We ran LAK on r2SCAN geometries on an O atom (bonded to 2 In, 1 Ga and 1 Zn; to 2 In and 1 Ga without the defect; 3.44 Å from the defect) at an O vacancy (charge 0; the missing O was bonded to 3 In and 1 Ga; nearest metals In at 1.5 Å, In at 2.1 Å, Ga at 2.5 Å, In at 2.8 Å and Ga at 3.5 Å) in InGaZnO₄ in the amorphous state (remark: such values missed their lab check; a learned potential made the glass) and found that its quadrupole coupling C_Q of ¹⁷O is 2.76 MHz.